Calculated properties

Task: estimate the r2SCAN on HSE06 geometries result for Mn on Ga's site next to a vacancy of N in wurtzite GaN (P63mc) (charge 0, spin 5/2, about Cs symmetry, nucleus: N with 4 Ga at 1.94 to 1.97 Å, 3.16 Å from the atom with the most spin).
Answer: CQ(¹⁴N) 0.72 MHz and Voronoi atomic spin population ρ 0.030 electrons

Task: estimate the RPBE//rev-vdW-DF2 result for SiH3Cl adsorbate on the Si-terminated (011) surface of IrSi (axis setting b < a < c) precovered with 8.9 Cl atoms per nm² (A = 1.57 nm²) (remark: the same calculation in rev-vdW-DF2 missed its lab check on clean surfaces; an adsorbed state may be short-lived).
Answer: ΔΔE_ads vs. clean surface (positive = weaker binding) 0.07 eV

Task: estimate the HSE06+rVV10 on r2SCAN+rVV10 geometries result for Au adatom on free-standing single-layer 1H-MoS2 under 4% biaxial tensile strain, with one S vacancy in the top face and one in the bottom face as close as possible (remark: not checked against measurements; leaving the opening costs more).
Answer: penetration barrier through the sheet from the landing site 0.86 eV

Task: estimate the HISS result for the vacancy–vacancy complex (V_O–V_O) in quartz (silicon(IV) oxide) (P3221) (spin-polarized, total moment 1 μB at charge state +3 and 0 μB at charge state +2, not the lowest-energy structure but a metastable one at charge state +2) (remark: one charge is never the lowest (negative U); an unsure charge correction; one vibration describes it poorly; such barriers missed their lab check, and real ones can be far lower).
Answer: Marcus activation energy for electron capture by the defect in charge state +3 1.53 eV, classical hole trapping barrier from configuration-coordinate potential energy curves, defect charge +2 before capture 0.17 eV and hole capture barrier from Marcus theory (initial charge state +2) 0.01 eV